DFT results

HSE06-D3(BJ)//r²SCAN+rVV10 gives the reaction Si-H* + HfCp(NMe2)3 → Si-NMe2* + HfH(C5H5)(NMe2)2 (ligand's swap with surface hydrogen) on H-passivated Si(100)-(2×1), each dimer atom bonded to one H (surface supercell of 1.18 nm²) (remark: not checked against measurements) an energy of adsorption before reaction, with negative values for bound states of -0.81 eV, a reaction energy from separated reactants to separated products of 0.26 eV, an energy of the adsorbed products relative to the separated reactants, before desorption of -0.47 eV and a desorption energy of the gas-phase product of 0.73 eV.

ωB97M-V//r²SCAN+rVV10 with a CCSD(T) cluster correction gives the reaction O-H* + SiMe3(OEt) → O-SiMe2(OEt)* + CH4 (first ligand exchange) on low-cristobalite SiO₂(101) with 4.9 single silanol groups per square nanometre (surface supercell of 1.63 nm²) (remark: not checked against measurements) an energy of adsorption before reaction, with negative values for bound states of -0.87 eV, a reaction energy from separated reactants to separated products of -2.01 eV, an energy of the adsorbed products relative to the separated reactants, before desorption of -2.21 eV and a desorption energy of the gas-phase product of 0.19 eV.